Crystal & System & Method & Remark & Ce character of the CBM [%] & Spin splitting at the bottom of the conduction band (E_minority − E_majority) [eV] \\
\hline
InGaZnO4 (R3m) containing 3.1×10²¹ cm⁻³ of Ce_In defects (25% of In sites) & periodically doped crystal, Ga and Zn segregated by layer, neutral dopants, cell held at the pristine r2SCAN size and shape, no spin-orbit interaction & LAK on r2SCAN geometries & not checked against measurements; dopant states pin the Fermi level, so the carrier count is an estimate & 0.7 & 0.006 \\